Computed values

[r²SCAN with HSE06 band edges] ferroelectric orthorhombic zirconium(IV) oxide, palladium in an interstitial position, μi = μi(pure element) for every species (remark: a lower state may be missing; not checked against measurements): formation energy with the Fermi level at midgap = 5.03 eV, ground-state defect charge for EF − EV = Eg/2 = 1 e
[HSE06] 2H-tungsten(IV) sulfide (P6_3/mmc), substitutional beryllium on the tungsten site, μi = μi(pure element) for every species (remark: a lower state may be missing; a hybrid suits this metal reservoir poorly; not checked against measurements): formation energy with the Fermi level at midgap = 4.39 eV, ground-state defect charge for EF − EV = Eg/2 = -1 e, formation energy at the VBM for charge state -1 = 5.18 eV, formation energy at the VBM for charge state -2 = 6.22 eV
[HSE06] 4H-SiC (P63mc), Ti on Si's site, on the 2a site with 4 C neighbours at a mean 1.88 Å, with the pure elements as reservoirs (remark: a hybrid suits this metal reservoir poorly; not checked against measurements): formation energy with the Fermi level at midgap = 0.93 eV, ground-state defect charge for EF − EV = Eg/2 = 0.00 e, formation energy at the VBM for charge state 0 = 0.93 eV, formation energy at the VBM for charge state -1 = 3.88 eV
[rev-vdW-DF2 with HSE06 band edges] anatase TiO2 (I41/amd), Ir on Ti's site, with the pure elements as reservoirs (remark: not checked against measurements): formation energy with the Fermi level at midgap = 8.17 eV, ground-state defect charge for EF − EV = Eg/2 = 1 e
[rev-vdW-DF2 with HSE06 band edges] romarchite (tin(II) oxide), molybdenum in an interstitial position, μi = μi(pure element) for every species (remark: an unsure finite-size correction; a lower state may be missing; not checked against measurements): formation energy with the Fermi level at midgap = 4.20 eV, ground-state defect charge for EF − EV = Eg/2 = 0.00 e
[r²SCAN+rVV10 with HSE06 band edges] 1T-HfS2 (P-3m1), Ta on Hf's site, with the pure elements as reservoirs (remark: not checked against measurements): formation energy with the Fermi level at midgap = 1.93 eV, ground-state defect charge for EF − EV = Eg/2 = 1 e
[rev-vdW-DF2 with HSE06 band edges] sinoite (disilicon dinitride oxide), platinum in an interstitial position, μi = μi(pure element) for every species (remark: a lower state may be missing; not checked against measurements): formation energy with the Fermi level at midgap = 4.09 eV, ground-state defect charge for EF − EV = Eg/2 = 0.00 e
[rev-vdW-DF2 with HSE06 band edges] cristobalite-like germanium(IV) selenide (I-42d), substitutional tungsten on the germanium site, μi = μi(pure element) for every species (remark: not checked against measurements): formation energy with the Fermi level at midgap = 1.21 eV, ground-state defect charge for EF − EV = Eg/2 = 0.00 e
[rev-vdW-DF2 with HSE06 band edges] triclinic ordered Hf0.5Zr0.5O2 (P-1), substitutional yttrium on the hafnium site, atomically ordered alloy, each species in equilibrium with its pure elemental phase (remark: not checked against measurements): formation energy with the Fermi level at midgap = 0.76 eV, ground-state defect charge for EF − EV = Eg/2 = -1 e
[rev-vdW-DF2 with HSE06 band edges] wurtzite CdS (P63mc), Mg on Cd's site, with the pure elements as reservoirs (remark: not checked against measurements): formation energy with the Fermi level at midgap = -1.74 eV, ground-state defect charge for EF − EV = Eg/2 = 0.00 e
[HSE06] alpha-quartz germanium(IV) oxide (P3_121), substitutional hafnium on the germanium site, μi = μi(pure element) for every species (remark: a hybrid suits this metal reservoir poorly; not checked against measurements): formation energy with the Fermi level at midgap = -4.56 eV, ground-state defect charge for EF − EV = Eg/2 = 0.00 e, formation energy at the VBM for charge state 0 = -4.56 eV
[rev-vdW-DF2 with HSE06 band edges] alpha-trisilicon tetranitride (P31c), iron in an interstitial position, μi = μi(pure element) for every species (remark: a lower state may be missing; not checked against measurements): formation energy with the Fermi level at midgap = 3.42 eV, ground-state defect charge for EF − EV = Eg/2 = 1 e